Calculated properties

Task: estimate the transition-state theory on rev-vdW-DF2//r²SCAN+rVV10 result for the reaction Ru(tmm)(CO)3 → Ru(tmm)(CO)2* + CO* (Ru(tmm)(CO)3 = tricarbonyl(trimethylenemethane)ruthenium) at a full inhibitor layer of butanoic acid (bound by nPrCOOH → C4H7O2* + ½ H2; 5.6 per nm²), less one molecule per cell, on TiN (100), bare (1.78 nm² cell, gas at 10 Pa) (remark: not checked against measurements; a higher saddle may lie on the way; from a constrained structure, not a true saddle; its electronic state is in doubt; with estimated vibrations).
Answer: activation energy for reaction out of the adsorbed state from the Arrhenius equation at 250 °C 2.76 eV, log10 of the forward rate constant from the adsorbed state (s⁻¹) at 250 °C -15.3 and log10(k_−1/s⁻¹) for the reverse step at 250 °C -6.1

Q: What does transition-state theory on r²SCAN+rVV10 give for the reaction [C6H6N]* + Si(OH)(OtBu)3 → OH* + [C6H6N]Si(OtBu)3* (Si(OH)(OtBu)3 = tris(tert-butoxy)(hydroxy)silane) at a full inhibitor layer of aniline (bound by aniline → C6H6N* + ½ H2; 2.7 per nm²) on bare W(110) (1.48 nm² cell, gas at 10 Pa) (remark: not checked against measurements; an unconfirmed saddle; with estimated vibrations)?
A: The activation energy for reaction out of the adsorbed state from the Arrhenius equation at 250 °C is 1.36 eV, the log10 of the forward rate constant from the adsorbed state (s⁻¹) at 250 °C is -1.6, the log10(k_−1/s⁻¹) for the reverse step at 250 °C is 2.1 and the log₁₀ of the forward reaction rate per surface site (s⁻¹) at 250 °C, back reaction ignored is -7.3.

Task: estimate the transition-state theory on optB88-vdW//r²SCAN+rVV10 result for the reaction Ru(EtCp)* + H2 → RuH* + EtCpH on a-Al2O3 at 7.2 OH nm⁻² with surface-bound O-Ru(EtCp)* from the Ru(EtCp)(pyrrolyl) + O-H* ligand-exchange step with pyrrole elimination (1.11 nm² cell, gas at 10 Pa) (remark: not checked against measurements; from a constrained structure, not a true saddle; one patch of a glass that a learned potential made; the precursor's own reaction is doubtful; the reference surface relaxed to a lower form; the slab has a lower form; with estimated vibrations).
Answer: log10 of the forward rate constant from the adsorbed state (s⁻¹) at 250 °C 4.8

Q: What does RPBE//r²SCAN+rVV10 give for H2 adsorbed on a full inhibitor layer of 1,3-dimethylimidazol-2-ylidene (bound by IMe → C5H7N2* + ½ H2; 3.4 per nm²) on bare Cu(111) (1.48 nm² cell) (remark: r2SCAN+rVV10 missed its lab check on layers' densities and losses)?
A: The molecular adsorption energy, E(surface + molecule) − E(surface) − E(molecule) is 0.02 eV.

Q: What does ωB97M-V//r²SCAN+rVV10 give for methoxo(methyl)bis(methylcyclopentadienyl)hafnium adsorbed on amorphous HfO2 with 6.7 × 10¹⁴ F atoms/cm² (1.19 nm² cell) (remark: not checked against measurements; one patch of a glass that a learned potential made; the slab has a lower form)?
A: The molecular adsorption energy, E(surface + molecule) − E(surface) − E(molecule) is -2.18 eV.

Task: estimate the ωB97M-V//r²SCAN+rVV10 result for the reaction Si-H* + Ru(EtCp)2 → Si-Ru(EtCp)* + EtCpH (Ru(EtCp)2 = bis(ethylcyclopentadienyl)ruthenium) on β-Si3N4(0001) surface terminated with 6.0 Si-H and 6.0 NH groups per nm² (1.50 nm² cell) (remark: r2SCAN+rVV10 missed its lab check on barriers).
Answer: surface reaction barrier starting from the adsorbed state 3.18 eV and saddle-point energy relative to the isolated reactants 2.29 eV

Task: estimate the r²SCAN+rVV10 result for the reaction Ru(tmm)(CO)3 → Ru(tmm)(CO)2* + CO* (Ru(tmm)(CO)3 = tricarbonyl(trimethylenemethane)ruthenium) at a full inhibitor layer of acetone (bound by acetone → C3H5O* + ½ H2; 4.4 per nm²) on clean Ru(0001) (1.57 nm² cell) (remark: the inhibitors move aside, over an unknown barrier).
Answer: shorter of the two reacting Ru-C distances at the TS 2.03 Å, reacting Ru-C distance at the transition state (longer of two) 2.94 Å and d(Ru–Ru) of the reacting atoms at the TS 3.71 Å

Task: estimate the r²SCAN+rVV10 result for tricarbonyl(trimethylenemethane)ruthenium adsorbed on a full inhibitor layer of phenol (bound by phenol + OH* → C6H5O* + H2O; 4.1 per nm²), less one molecule per cell, on amorphous SiO2 with 4.1 OH per nm² (1.45 nm² cell) (remark: one patch of a glass that a learned potential made; the slab has a lower form).
Answer: closest O···H contact, O of the molecule to H of an inhibitor 2.57 Å, z(Ru, precursor) − z(top heavy atom, undisturbed layer) 0.6 Å and Bader net charge of the adsorbate 0.00 e